Task: estimate the r2SCAN ΔSCF on r2SCAN+rVV10 geometries result for a C atom (bonded to H, 2 C and Co; one of 2 alike) of intact adsorbed CoCp(CO)2 on clean (010) face of orthorhombic NiSi (Pnma, shortest axis b) (coverage 0.89 per nm²) (remark: its lab check passed, but had no case like this; the thin slab distorts; the surface is metastable, as it has a lower form; partly dissociated, with a bond stretched by over 18%; a bond of the surface opens).
Answer: core-level C 1s binding energy (from the Fermi level, calibrated to one measured line) 284.04 eV

Task: estimate the DFT-LDA result for a 5-layer stack of MoS2 in AbA CaC BcB CbC BcB stacking (sites lettered from the bottom, anions in capitals) (remark: not checked against measurements).
Answer: mean electrostatic potential at layer 2's atoms minus layer 1's (from the bottom) 96.0 mV, mean electrostatic potential at layer 3's atoms minus layer 2's (from the bottom) 80.7 mV, mean electrostatic potential at layer 4's atoms minus layer 3's (from the bottom) -0.7 mV and mean electrostatic potential at layer 5's atoms minus layer 4's (from the bottom) -12.9 mV

Q: What does HSE06 on r2SCAN+rVV10 geometries give for hexagonal MoSe2 (2H, P63/mmc) with 12.5% V occupancy of the Mo site (2.0×10²¹ V atoms/cm³) (bulk layered crystal, periodic array of neutral dopants, at the undoped r2SCAN+rVV10 lattice, no spin-orbit coupling) (remark: not checked against measurements; its carriers are neither clearly free nor bound; the valence band edge is ill-defined)?
A: The mean energy of the majority-spin V d level in the conduction band (above the valence band edge) is 1.75 eV, the bottom of the majority-spin V d level in the conduction band (above the valence band edge) is 1.45 eV, the top of the majority-spin V d level in the conduction band (above the valence band edge) is 2.24 eV, the filling of the majority-spin V d level in the conduction band is 0.0 % and the share on V of the majority-spin V d level in the conduction band is 39 %.

Q: What does B2GP-PLYP-D3(BJ)//ωB97X-D3(BJ) give for the gas-phase dissociation VO(OH) → V(OH) + O (remark: not checked against measurements)?
A: The bond dissociation energy at 0 K is 6.65 eV.

Task: estimate the DFT (PBEsol) result for the 4-formula-unit perovskite SrTiO3 cell containing 2 Sc in place of Ti and 1 vacant O site (lowest arrangement found, stress-free, space group Cm, pseudocubic axes a ≤ b ≤ c) (remark: not checked against measurements; omits the quantum motion that keeps real SrTiO3 non-polar; includes local shifts around the defects).
Answer: mean polar displacement of Ti along a 0.000 Å, mean polar displacement of Ti along b 0.153 Å, mean polar displacement of Ti along c 0.103 Å and ionic polarization from formal charges 18.6 μC/cm²

Q: What does r2SCAN+rVV10 give for the reaction Al-O + H2O → Al-OH + H-O of one molecule with one Al-O bond in glassy Al3O3N (at one 1.85 Å bond picked for a low transition state, with the attacked Al bonded to 4 O and 1 N, and the leaving O to 3 Al at angles of 132° and 139° to the bond) (remark: barely checked against measurements; a learned potential made the glass; other bonds change too; probably about 0.2 eV too low, to judge by coupled cluster on molecules; the search is unsure in glasses with a metal; includes the molecule's move from another atom, where it may react more easily; a higher saddle may lie on the way)?
A: The activation barrier (from the molecule's lowest state beside the bond) is 0.19 eV.

Q: What does transition-state theory with Eckart tunneling on ωB97M-V//ωB97X-D3(BJ) give for the gas-phase reaction MoOCl4 + Si(OH)(CH3)(OSiH3)2 → MoO(OSi(CH3)(OSiH3)2)Cl3 + HCl (second reactant: a molecular model of a silanol beside a methyl; surface modeled: a low-k organosilicate) (remark: not checked against measurements)?
A: The log10 of the reaction probability per collision (100 °C, high-pressure limit) is -7.2, the log10 of the reaction probability per collision (200 °C, high-pressure limit) is -7.2, the log10 of the reaction probability per collision (300 °C, high-pressure limit) is -7.2 and the log10 of the reaction probability per collision (400 °C, high-pressure limit) is -7.2.

Task: estimate the PBEsol + a Boltzmann size-effect model result for L12 PtCu3 (averaged over orientations, single crystal with fully diffuse surfaces) (remark: not checked against measurements; its bulk resistivity comes from a calculation that missed its lab check).
Answer: square-wire resistivity at 295 K (5 nm wide) 21.1 μΩ cm, square-wire resistivity at 295 K (10 nm wide) 12.3 μΩ cm, square-wire resistivity at 295 K (20 nm wide) 7.80 μΩ cm and square-wire resistivity at 295 K (50 nm wide) 5.04 μΩ cm

Q: What does PBE0-D3(BJ)//ωB97X-D3(BJ) give for MoOCl4 + SiCl2 → MoO(SiCl3)Cl3 (insertion, gas phase) (remark: the same calculation in ωB97M-V missed its lab check on transition metals' reaction enthalpies)?
A: The reaction enthalpy at 298 K is -205.7 kJ/mol.

Task: estimate the r2SCAN + T-matrix and Boltzmann transport result for W(C) in 3C-carborundum in No. 216 (charge +2, W relaxed off the site, no free-carrier scattering, 1e20 defects/cm³) (remark: this method missed its lab check on dopants that give free carriers; the defect's scattering is probably a little low; may not be converged in the phonon mesh).
Answer: lattice thermal conductivity at 300 K (with only the defect's force-constant change) 244 W/(m K)

Task: estimate the PBE0-D3(BJ)//ωB97X-D3(BJ) result for the gas-phase dissociative ionization e⁻ + GaH3(NHMe2) → GaH2(NHMe2) + H⁺ + 2 e⁻ (remark: not checked against measurements).
Answer: thermochemical threshold energy at 0 K 17.05 eV

Q: What does DFT (r2SCAN) give for the recoil ejection of SiF3 from the surface of slab of Si(100)-(2×1) with each dimer atom capped by one H and HF subsequently added at an areal density of 3.4 nm⁻² (kick along the outward normal to the group SiF3 as a whole, which has 1 Si-Si bond to the surface and whose Si lies 1.08 Å below the highest atom, 1.18 nm² cell at 0 K) (remark: Bader's method divides the host's own bonds unreliably)?
A: The Bader charge of the kicked Si (before the kick) is 2.15 e and the mean Bader charge of the Si bonded to it (before the kick) is 0.84 e.

Task: estimate the rev-vdW-DF2 result for dissociation of adsorbed Rh(CH2CHCH2)3 into adsorbed Rh(CH2CHCH2)2(CH2CCH2) and an adsorbed H atom on Si-terminated MnP-type RhSi(011) (axes b < a < c).
Answer: C-H distance in the transition state (breaking bond) 1.71 Å, magnitude of the transition state's imaginary frequency (rigid slab) 603 cm-1, net Bader charge on the adsorbate in the transition state -0.94 e and zero-point correction to the forward barrier -0.18 eV

Q: What does harmonic transition-state theory on r2SCAN+rVV10//rev-vdW-DF2 give for the elementary step Pt(CH3)2(CO)2* → Pt(CH3)(CO)2* + CH3* on Si-terminated PtSi(011) (b < a < c setting) (remark: the same calculation in rev-vdW-DF2 missed its lab check on barriers; it probably has a faster way to split)?
A: The log10 of the forward rate constant in s⁻¹ (200 °C) is 9.5, the log10 of the forward rate constant in s⁻¹ (300 °C) is 9.9, the log10 of the forward rate constant in s⁻¹ (400 °C) is 10.3, the log10 of the backward rate constant in s⁻¹ (300 °C, per site at unit coverages) is -4.7 and the log10 of the reaction probability per collision from the gas (300 °C) is 0.0.

Task: estimate the scalar-relativistic r2SCAN result for a single gas-phase pair of neutral Be and Cs atoms (lowest electronic state found, classical scattering by the repulsive part of the potential, Cs striking Be at rest, by laboratory energy) (remark: not checked against measurements).
Answer: nuclear stopping cross section (at 1575 eV) 547 eV Å², nuclear stopping cross section (at 4724 eV) 839 eV Å², nuclear stopping cross section (at 15747 eV) 1210 eV Å² and nuclear stopping cross section (at 47242 eV) 1470 eV Å²

Q: What does DFT-LDA give for Al0.75Sc0.25N (wurtzite), Lu content 8.33% of cation sites (stress-free, one quasi-random Al32Sc12Lu4N48 cell, lowest unconstrained path found for polarization reversal in 48 formula units) (remark: not checked against measurements)?
A: The switching barrier is 63.8 meV per formula unit.

Q: What does DFT (r2SCAN) give for Al_N in the TiN(111)/m-HfO2(001)/TiN(111) stack (in the electrode's outer plane at interface 1, at a site bonded to 6 Ti, 6.3×10¹³ per cm²) (remark: one site in one model; the defect moves or rebonds away from this site)?
A: The length of the Al atom's shortest bond, to N is 2 Å and the Bader charge of the Al atom is 0.59 e.

Task: estimate the r2SCAN+rVV10 on rescaled rev-vdW-DF2 geometries result for the N_Rh substitutional defect in the outermost plane of the stepped Rh(211) facet (N relaxes off the site) (remark: the same calculation in rev-vdW-DF2 missed its lab check on pure metals; the slab may have a lower magnetic state; metastable, as the impurity lies lower away from the site).
Answer: substitution energy (N taken from gaseous NH3 minus 3/2 H2, Rh returned to solid Rh) 0.88 eV and segregation energy (from the like site 4.5 Å deep, negative if this site is favored) -2.81 eV

Q: What does scalar-relativistic Hartree-Fock give for a single gas-phase pair of neutral Al and I atoms (lowest electronic state found, relative to the separate atoms) (remark: not checked against measurements)?
A: The interaction energy (0.6 Å apart) is 780.6 eV, the interaction energy (0.7 Å apart) is 482.9 eV, the interaction energy (0.8 Å apart) is 298.4 eV, the interaction energy (0.9 Å apart) is 189.4 eV, the interaction energy (1 Å apart) is 125.0 eV and the interaction energy (1.1 Å apart) is 85.45 eV.

Q: What does HSE06//r2SCAN+rVV10 give for initially bare (-111)-oriented monoclinic ZrO2 with 0.8 × 10¹⁴ S atoms/cm² incorporated in place of O (1.33 nm² cell)?
A: The shift of the vacuum level from the unmodified surface (against the potential deep in the slab) is 0.28 eV.

Q: What does transition-state theory on rev-vdW-DF2//r2SCAN+rVV10 give for the reaction IMe → C5H7N2* + H* (by C-H scission; IMe = 1,3-dimethylimidazol-2-ylidene) on clean (0001) surface of ruthenium (1.01 nm² cell, gas at 10 Pa) (remark: this method missed its lab check on sticking probabilities)?
A: The Arrhenius activation energy of the reaction from the adsorbed state (250 °C) is 0.60 eV, the log10 of the rate constant of the reaction from the adsorbed state in s⁻¹ (250 °C) is 8.6, the log10 of the reverse rate constant in s⁻¹ (250 °C) is 4.5 and the log10 of the reaction probability per collision (250 °C) is 0.0.

Q: What does binary-encounter-Bethe (BEB) theory on Hartree-Fock orbitals with an ωB97M-V threshold give for gaseous TiMe (name: methyltitanium) (remark: not checked against measurements; Hartree-Fock's electronic state may differ from DFT's)?
A: The peak total electron-impact ionization cross section is 8.10 Å² and the electron energy at the peak of the ionization cross section is 59 eV.

Task: estimate the HSE06 on r2SCAN+rVV10 geometries result for germanium-doped ZrO2, monoclinic P21/c polymorph, 3.12% cation-site doping (stress-free, one quasi-random Zr31GeO64 cell) (remark: not checked against measurements).
Answer: highest filled level relative to the polar Pca21 phase's (aligned at the anions) 0.05 eV and lowest empty level relative to the polar Pca21 phase's (aligned at the anions) -0.33 eV

Q: What does HSE06 on r2SCAN geometries give for an In atom (bonded to 5 O; 3.13 Å from the defect) at an O vacancy (charge +2; the missing O was bonded to 1 In, 1 Ga and 2 Zn; nearest metals Zn at 2.6 Å, Zn at 2.9 Å, Ga at 3.1 Å, In at 3.1 Å and In at 3.4 Å) in amorphous In-Ga-Zn oxide (In:Ga:Zn = 3:1:2) (remark: such values missed their lab check, which had only other elements; a learned potential made the glass; includes a lasting rearrangement of the glass)?
A: The quadrupole coupling C_Q of ¹¹⁵In is 365 MHz.

Q: What does PBE0-D3(BJ)//ωB97X-D3(BJ) give for the Se(NCO) + H channel of gas-phase SeH(NCO) dissociation (remark: not checked against measurements)?
A: The bond dissociation energy at 0 K is 2.90 eV.

Task: estimate the ωB97X-D3(BJ) result for gaseous SiH2(NEt2)2 (name: bis(diethylamino)silane (BDEAS)).
Answer: Si-H distance (center to ligand) 1.491 Å, Si-N distance (center to ligand) 1.712 Å, H-Si-H angle 111 degrees, smallest H-Si-N angle 104 degrees, largest H-Si-N angle 113 degrees and N-Si-N angle 113 degrees

Task: estimate the CCSD(T)//ωB97X-D3(BJ) result for gaseous CoCl2 (name: cobalt dichloride) (remark: not checked against measurements).
Answer: vertical ionization energy 10.70 eV, adiabatic ionization energy 10.61 eV, vertical electron affinity 2.46 eV, adiabatic electron affinity 2.48 eV and anion vertical detachment energy 2.73 eV

Q: What does HSE06 on r2SCAN geometries give for an O atom (neighbours Ga at 1.90 Å (which has 4 O), Ga at 1.95 Å (4 O), Ga at 1.98 Å (4 O); 2.73 Å from the defect) at an O vacancy holding one H (charge -1; as H on metal; the missing O was bonded to 1 Ga and 3 Zn; nearest metals Zn at 2.0 Å, Ga at 2.2 Å, Zn at 2.5 Å, Zn at 2.5 Å and Zn at 2.7 Å) in amorphous InGaZnO4 of low density (5.53 g/cm³) (remark: such values missed their lab check; a learned potential made the glass; it may ionize in a larger cell; metals trap two of the electrons, and in HSE06 such forms are almost never as stable as charge +1)?
A: The quadrupole coupling C_Q of ¹⁷O is 5.94 MHz and the field-gradient asymmetry η is 0.67.

Q: What does ωB97M-V//ωB97X-D3(BJ) give for gaseous RhH2Cl⁺ (rearranged, cation of: chlorodihydridorhodium) (remark: a ground state's spin is unsure)?
A: The ground-state spin multiplicity is 2.

Q: What does r2SCAN with spin–orbit coupling give for L21 Ni2ZrSn (r2SCAN structure)?
A: The product ρλ of resistivity and mean free path (constant mean free path) is 13.8 ×10⁻¹⁶ Ω m².

Q: What does transition-state theory on rev-vdW-DF2//r2SCAN+rVV10 give for tricarbonyl(trimethylenemethane)ruthenium adsorbed on a full inhibitor layer of pyrrole (bound by pyrrole → C4H4N* + ½ H2; 3.9 per nm²) on pristine TiN(100) (1.78 nm² cell) (remark: not checked against measurements; its electronic state is in doubt; with estimated vibrations)?
A: The Arrhenius activation energy of molecular desorption (250 °C) is 0.81 eV, the log10 of the rate constant of molecular desorption in s⁻¹ (150 °C) is 9.6, the log10 of the rate constant of molecular desorption in s⁻¹ (250 °C) is 11.5 and the log10 of the rate constant of molecular desorption in s⁻¹ (350 °C) is 12.7.

Task: estimate the optB88-vdW//rev-vdW-DF2 result for TaBr4* + NH* formation from Ta(NH)Br4* on the (10-11) plane of ε-TaN with a terminating N layer (remark: the same calculation in rev-vdW-DF2 missed its lab check; the barrier may be too low, as DFT didn't follow the whole path).
Answer: activation barrier from the adsorbed reactant 1.01 eV